DFT results

With r²SCAN+SOC, we obtain for the (10$\bar{1}$0) surface plane of Au1 In1 Zr1 (space group P$\bar{6}$2m, No. 189) (6.2 Å thick) a D(E) averaged from about 0.2 eV below to about 0.2 eV above E$_{F}$ of 0.945 states/eV per atom.
With r2SCAN, we obtain for the (101) surface plane of Co1 Pt1 Zr4 (space group P4/mcc, No. 124) (4.1 Å thick) an average distance from each atom to its closest neighbor of 2.520 Å, a separation of the film's two opposite outermost atomic planes of 2.629 Å and a minimum distance between any two atoms of 2.339 Å.
With DD-RSH-CAM, we obtain for the neutral O self-interstitial (O$_{\mathrm{i}}$) in β-UCdO$_{4}$ (calculated in a cell of 24 atoms) a theoretical widest band gap in the vicinity of the Fermi level of 4.869 eV and a theoretical ε(lowest unoccupied) − ε(highest occupied) of 4.869 eV.
With SOGGA, we obtain for Fe substituting for Co (next to 8 Ga) in Co3ZnGa2 (space group P4/mmm) (1 in 12) (remark: doubtful: it includes the strain energy of another functional's geometry) a ΔE$_{sub}$ of 0.45 eV.